Simulation summary

Q: What does r²SCAN+rVV10 give for EuZn2As2 (No. 164)?
A: The volume is 21 Å³/atom.

Task: estimate the r²SCAN+rVV10 result for Sr2Pb2Ti3O10 (No. 42).
Answer: formation energy -3.0 eV/atom

Q: What does r²SCAN+rVV10 give for Ba2Ca(O2)3 (No. 15)?
A: The volume is 15 Å³/atom.

Q: What does DFT-r2SCAN give for RbSc(HPO3)2 (P-3m1)?
A: The electronic permittivity by r2SCAN is 2.50.

Q: What does DFT-r2SCAN give for LiSi5BO12 (No. 9)?
A: The formation energy is -2.9 eV/atom.

Task: estimate the DFT-HSE06 result for antifluorite K2Se.
Answer: computed least direct gap 3.20 eV

Q: What does DFT-r2SCAN give for MoS2: monolayer MoS2 with 4 O added, structure 834bca?
A: The energy from the start is -0.70 eV.

Q: What does DFT-r2SCAN give for ScOF (No. 29)?
A: The bulk modulus is 148 GPa.

Q: What does VASP (mBJ) give for a 4H-Al3GaN4 layer (d = 20 µm, doping N = 4·10¹⁵ cm⁻³)?
A: The breakdown voltage is 11300 V, the log10 of the tunnelling current at breakdown is -6.45 A/cm², the field at which electrons ionise 10⁴ times per cm is 6.96 MV/cm and the holes' ionisation threshold is 5.78 eV.

Q: What does DFT-r2SCAN give for Nb2OsB2 (No. 128)?
A: The magnetic moment is 0.0 μB/atom.

Task: estimate the DD-r²SCANH with spin-orbit coupling result for pyrochlore La2Hf2O7 (No. 227).
Answer: computed band gap 6.9 eV
Experiment gives La2Hf2O7 (pyrochlore, Fd-3m) an optical gap of 5.55 eV (film, indirect, annealed at 950 C, transmittance Tauc plot).

Task: estimate the DFT-HSE06 result for BaGeO3 (R-3).
Answer: computed least direct gap 5.17 eV

Q: What does DFT-r2SCAN give for the (0001) surface of LiZr4Se5 (No. 160) (alternate slab termination)?
A: The surface energy is 0.8 J/m2.

Q: What does r²SCAN+U ΔSCF, scaled to measurement give for K2NaAlO3 (No. 12)?
A: The estimated energy of Eu²⁺'s lowest 4f-5d absorption is 2.20 eV.

Task: estimate the VASP (PBE, rigid bands) result for Br/Si2/Br (ε = +2%, ne = 2.5×10¹³ cm⁻²).
Answer: Stark shift of the gap -9 meV, gate voltage 1.81 V and capacitance-equivalent thickness 1.40 nm

Q: What does DFT-r2SCAN give for the (01-11) surface of Lu2O2S (P-3m1)?
A: The ionization potential is 5.5 eV.

Task: estimate the DFT-r2SCAN result for Si: silicon with 3 H added, structure 379716.
Answer: energy from the start -0.56 eV

Task: estimate the r²SCAN+rVV10 result for TlAlI4 (P21/m).
Answer: density 4.93 g/cm³, energy above competing phases 42 meV/atom and cohesive energy 2.73 eV/atom

Task: estimate the G0W0@r²SCAN result for Ba3AlN3 (No. 176) (start: r²SCAN).
Answer: least direct gap by G0W0 from r2SCAN 1.10 eV and excess of the least direct gap over the band gap by G0W0 from r2SCAN 0.07 eV

Q: What does r²SCAN+rVV10 give for KNiSn3 (No. 107)?
A: The density is 6.14 g/cm³, the energy above competing phases is 61 meV/atom, the cohesive energy is 3.44 eV/atom and the states at Fermi level is 0.44 per eV per atom.

Q: What does r²SCAN+rVV10 give for the (001) surface of InAsO4 (No. 88)?
A: The ionization potential is 8.3 eV.

Q: What does r²SCAN+rVV10 give for Ba2InN (No. 63)?
A: The volume is 29 Å³/atom.

Q: What does DFT-r2SCAN give for tetragonal WSi2?
A: The formation energy is -0.3 eV/atom.
When it is measured, the formation enthalpy is -91.8 kJ/mol, or -0.317 eV/atom.

Q: What does VASP (PBEsol) give for Si at −0.08% strain with dopant density N_Bi = 5 × 10¹⁶ cm⁻³ (remark: the next with an even envelope)?
A: The splitting to the next level is 18.2 meV.